| crystal | space group | theory | remark | E_form [eV per atom] |
|---|---|---|---|---|
| Hf2Te3Se | Cm | PET-OMat-S (machine-learned potential) | doubtful: it includes the strain energy of another functional's geometry | -0.95 |
| Nb3W5 | Im-3m | PET-OMAD-S (machine-learned potential) | - | -0.03 |
| YScGa2N4 | P4/mmm | HSE06 | - | -0.79 |
| Ba4SiGeTe4Se4 | Pm | r²SCAN | - | -1.41 |